DFT results

alpha-Al2O3 in R-3c, Mg on Al's site next to interstitial Cu, charge +1, spin 1/2, about C1 symmetry, nucleus: O with 4 Al at 1.91 to 2.11 Å and 1 Cu at 1.96 Å, 1.96 Å from the atom with the most spin by PBEsol on HSE06 geometries → isotropic ¹⁷O hyperfine constant A_iso -26.4 MHz, axial component of the ¹⁷O hyperfine tensor, (A∥ − A_iso)/2 -15.7 MHz, electric quadrupole interaction constant eQV_zz/h of O-17 2.15 MHz, Voronoi atomic spin population ρ 0.089 electrons
m-HfO2, niobium dopant on a hafnium site neighboring a nitrogen interstitial defect (Nb_Hf–N_i), charge -1, spin 1/2, about C1 symmetry, nucleus: O with 3 Hf at 2.14 to 2.24 Å and 1 Nb at 2.23 Å, 2.23 Å from the atom with the most spin by HSE06 (remark: this charge is never the stable one) → isotropic ¹⁷O hyperfine constant A_iso -0.34 MHz, axial component of the ¹⁷O hyperfine tensor, (A∥ − A_iso)/2 -4.05 MHz, electric quadrupole interaction constant eQV_zz/h of O-17 -1.03 MHz, ηQ 0.10, Voronoi atomic spin population ρ 0.038 electrons, local p-channel spin population (PAW-sphere projection) 0.010 electrons
monoclinic ZrO2 in P2_1/c, cobalt dopant on a zirconium site (CoZr), charge 0, spin 5/2, about C1 symmetry, nucleus: O with 1 Co at 2.06 Å and 3 Zr at 2.13 to 2.24 Å, 2.06 Å from the atom with the most spin by HSE06 → isotropic ¹⁷O hyperfine constant A_iso -10.7 MHz, axial component of the ¹⁷O hyperfine tensor, (A∥ − A_iso)/2 -2.93 MHz, electric quadrupole interaction constant eQV_zz/h of O-17 -1.91 MHz, ηQ 0.47, Voronoi atomic spin population ρ 0.084 electrons, s-orbital spin population in the atom's PAW sphere 0.007 electrons